Simulation summary

Formula	Space group	System	lab value	Theory	Remark	Result
Sn2PtS3Se3	Cm, #8	+1% isotropic strain within the (001) plane	-	r2SCAN+rVV10	-	mean atomic volume 23.4 Å³/atom
Ba2AlIn3Se4Te4	Pm, #6	-	-	r2SCAN	-	one-third of the trace of the high-frequency dielectric tensor 6.080; long-wavelength index of refraction (isotropic average) 2.466
InCuOS	R-3m	-	-	MACE-MPA-0 (machine-learned potential)	-	wavenumber of the lowest-lying optical phonon at the Brillouin zone centre (negative if imaginary) 39.97 cm^-1
NaGaSe2O8	C2/m	-	-	r2SCAN	without LO-TO splitting	highest-frequency Γ mode without LO–TO splitting 992 cm^-1
cesium silver antimonide Cs2AgSb	Cmcm, #63	-	-	PBEsol	-	polycrystalline transverse sound velocity 1.067 km/s; θD from elastic constants 104.0 K
GaAl3N2P2	Pm, #6	-	-	r2SCAN	-	me* 0.26 m_0
In2Al3N5	R-3m	-	-	HSE06	-	calculated band gap 3.56 eV
wurtzite GaN	-	(10-10) in-plane biaxial strain of +2%, no out-of-plane cell relaxation	unstrained GaN (P63mc): band gap = 3.5 eV (bulk)	DD-r2SCANH	-	calculated minimum direct band gap 3.090 eV
In3AlAs2SbP	Cm, #8	-	-	PBEsol	-	compression modulus 57 GPa
potassium sodium gold selenide KNa2AuSe2	Pnnm, #58	-	-	N12	doubtful	directionally averaged hole effective mass (harmonic mean) 1.371 m_0
Nb2Te	P4/nmm	-	-	r2SCAN+D3(BJ)	-	average DOS within approximately ±0.4 eV of the Fermi level 0.625 states/eV per atom
LaInGaSn	Pmmm	-	-	LDA	-	mean atomic volume 23.9 Å³/atom
CaMgSi2P4	I-4	-	-	PBEsol	doubtful	me* 0.29 m_0
WMnCrAl intermetallic	F-43m, #216	-	-	LDA	-	average DOS within approximately ±0.2 eV of the Fermi level 1.047 states/eV per atom; average Fermi velocity 2.124 10⁵ m/s; electron spin polarization in an energy window around EF -41.08 %; maximum local spin moment 0.976 μB
In2Ga4P3As3	P3m1, #156	-	-	HSE03	-	calculated minimum direct band gap 0.794 eV
Sr2CdIn3	Cm	-	-	r2SCAN	-	calculated density 5.927 g/cc; avg. NN distance rNN 3.105 angstrom; unit-cell edge length a 11.86 angstrom; unit cell dimension b 5.044 angstrom; c-axis length 8.139 angstrom; lattice parameter β (conventional cell) 133.3 °
cesium rubidium gold phosphide Cs3RbAu2P2	Pm, #6	-	-	r2SCAN	-	me* 0.42 m_0
InGa5NPAs4	Pmm2, #25	-	-	HSE06	-	calculated minimum direct band gap 0.562 eV; directionally averaged hole effective mass (harmonic mean) 0.265 m_0
BiSbGeO5	Cm, #8	+1.6% uniaxial strain parallel to [001]	-	HSE06	-	calculated minimum direct band gap 3.553 eV; energy difference ΔE with respect to the unstrained lattice 1.305 meV/atom; stress along the uniaxial loading direction (positive for tension) 1.764 GPa
nickel cobalt sulfide NiCoS2	P-4m2, #115	-	-	SCAN+rVV10	-	magnetic moment per atom 0.03 μB per atom
In2Ga5P6Sb	R3m	on the lattice of In2Ga5As6Sb	-	PET-OMAD-S (machine-learned potential)	without LO-TO splitting	highest-frequency Γ mode without LO–TO splitting 326 cm^-1
RuCuAl intermetallic	Fmmm, #69	-	-	SevenNet-0 (machine-learned potential)	doubtful: it relaxed to a cell whose proportions differ from the given one's by over 8%	wavenumber of the lowest-lying optical phonon at the Brillouin zone centre (negative if imaginary) -111.5 cm^-1
InSbSe4	C2/m, #12	-	-	optB88-vdW	-	wavenumber of the lowest-lying optical phonon at the Brillouin zone centre (negative if imaginary) 47.89 cm^-1
Au3AsTe4	I-42m	+2.25% biaxial strain in the (001) plane	-	r2SCAN	-	strain component in the direction normal to (001) -3.623 %
gamma-InSe	R3m	-	smallest direct gap = 1.35 eV (rhombohedral)	HSE06+D3(BJ)	-	calculated minimum direct band gap 1.148 eV
strontium tungsten oxide SrWO4	Cmc2_1, #36	-	-	PET-MAD-S 1.6 (machine-learned potential)	-	total-energy difference E − E_I41/a 102.8 meV/atom
SrPt2Cu3 intermetallic	P6/mmm, #191	-	-	HSE06	-	mean atomic volume 17.2 Å³/atom
magnesium titanium oxide MgTiO3	Cmcm, #63	-	MgTiO3 (geikielite, R-3): band gap = 3.7 eV	HSE06	-	calculated minimum direct band gap 3.734 eV
tungsten platinum molybdenum sulfide WPtMo2S8	P-6m2, #187	-	-	rVV10	-	average DOS within approximately ±0.4 eV of the Fermi level 0.255 states/eV per atom
Al2PSb	Pmc2_1, #26	+1% isotropic strain within the (001) plane	-	r2SCAN	without LO-TO splitting	highest-frequency Γ mode without LO–TO splitting 415 cm^-1
NbIrCo	P63/mmc	+3.6% uniaxial strain along [11-20]	-	MS-PBEl	-	mean atomic volume 13.9 Å³/atom
Hg2Zn3Se2Te3	R3m, #160	-	-	r2SCAN+D4	-	calculated band gap 0.00 eV